When gaseous Al(tBu) (name: (tert-butyl)aluminium) is calculated with binary-encounter-Bethe (BEB) theory on Hartree-Fock orbitals with an ωB97M-V threshold (remark: not checked against measurements), the total electron ionization cross section at 50 eV is 14.5 Å², the total electron ionization cross section at 70 eV is 14.8 Å², the total electron ionization cross section at 100 eV is 14.0 Å², the total electron ionization cross section at 200 eV is 10.7 Å², the total electron ionization cross section at 500 eV is 6.07 Å² and the total electron ionization cross section at 1000 eV is 3.63 Å².
We ran binary-encounter-Bethe (BEB) theory on Hartree-Fock orbitals with an ωB97M-V threshold on gaseous CrI (name: chromium monoiodide) (remark: not checked against measurements; its ionization threshold is unsure; Hartree-Fock's electronic state may differ from DFT's) and found that its total electron ionization cross section at 50 eV is 9.63 Å², its total electron ionization cross section at 70 eV is 9.41 Å², its total electron ionization cross section at 100 eV is 8.67 Å², its total electron ionization cross section at 200 eV is 6.50 Å², its total electron ionization cross section at 500 eV is 3.74 Å² and its total electron ionization cross section at 1000 eV is 2.26 Å².
We ran binary-encounter-Bethe (BEB) theory on Hartree-Fock orbitals with an ωB97M-V threshold on gaseous ZrCl(OH)2 (name: chlorodihydroxozirconium) (remark: not checked against measurements; Hartree-Fock's electronic state may differ from DFT's) and found that its total electron ionization cross section at 50 eV is 10.3 Å², its total electron ionization cross section at 70 eV is 11.0 Å², its total electron ionization cross section at 100 eV is 10.8 Å², its total electron ionization cross section at 200 eV is 8.81 Å², its total electron ionization cross section at 500 eV is 5.29 Å² and its total electron ionization cross section at 1000 eV is 3.23 Å².
When gaseous ZrMe2 (name: dimethylzirconium) is calculated with binary-encounter-Bethe (BEB) theory on Hartree-Fock orbitals with an ωB97M-V threshold (remark: not checked against measurements; Hartree-Fock's electronic state may differ from DFT's; a ground state's spin is unsure), the total electron ionization cross section at 50 eV is 12.0 Å², the total electron ionization cross section at 70 eV is 12.2 Å², the total electron ionization cross section at 100 eV is 11.5 Å², the total electron ionization cross section at 200 eV is 8.78 Å², the total electron ionization cross section at 500 eV is 5.02 Å² and the total electron ionization cross section at 1000 eV is 3.01 Å².